We ran r2SCAN+rVV10 on Ca<sub>2</sub>AgCl<sub>5</sub> in Cm and found that its V/N is 26.2 Å^3/atom.
When CsClO<sub>3</sub> in R3m is calculated with DFT-HSE06, the calculated bandgap is 6.99 eV.
When NbVAs in Pnma is calculated with DFT-r2SCAN, the crystallographic density D<sub>x</sub> is 7.98 g/cm^3, the E<sub>compound</sub> − E<sub>competing</sub> phases is -14 meV/atom, the cohesive energy of the solid is 5.30 eV atom⁻¹ and the electronic density of states at the Fermi level N(E<sub>F</sub>) is 0.64 per eV per atom.
We ran DFT-r2SCAN on Nb<sub>6</sub>CO<sub>2</sub> in P-31m and found that its V/N is 13.8 Å^3/atom.
When the (111) surface of SrH<sub>2</sub> in Fm-3m is calculated with DFT-r2SCAN, the γ<sub>surf</sub> is 0.35 J/m2.
We ran r2SCAN+D4 on UO<sub>3</sub> in P6<sub>3</sub>/mmc and found that its magnetic moment is 0.00 μB per atom.
When Na<sub>3</sub>NiGe<sub>3</sub> in Cmcm (wavelength: 633, thickness: 10) is calculated with r2SCAN+rVV10, from the optical spectrum, the plasma frequency of the conduction electrons is 2.74 eV.
We ran DFT-HSE06 on Mg<sub>2</sub>Sn(CN<sub>2</sub>)N<sub>2</sub> in P-3m1 and found that its calculated E<sub>g</sub>^dir is 3.97 eV.